Calculated properties

When the (010) surface of tantala (Ta2O5) in Cmmm (film thickness 19.5 Å) is calculated with GGA-PBE, the electron affinity is 4.58 eV. Experimentally, Ta2O5 (phase not stated) has an electron affinity of 3.3 eV.

When a two-dimensional crystal of ordered Sn0.5Ge0.5Se in Pmc2_1 (3L) is calculated with rev-vdW-DF2 (remark: doubtful), the electron affinity is 4.47 eV.

When the (110) surface of VCoSi in F-43m (film thickness 15.3 Å) is calculated with r2SCAN meta-GGA, the electron affinity is 4.42 eV.

When a two-dimensional crystal of SnPbSSe is calculated with GGA-PBEsol, the electron affinity is 3.17 eV.